| formula | symmetry | case | theory | remark | result |
|---|---|---|---|---|---|
| antifluorite Rb2Se(111) slab | Fm-3m | 9.2 Å film | r²SCAN+rVV10 | doubtful: it includes the strain energy of another functional's geometry | γ_surf 0.21 J/m^2 |
| HfZrTiNi3Sn3 | Cm | - | PBE | - | volume 18.7 Å³ per atom |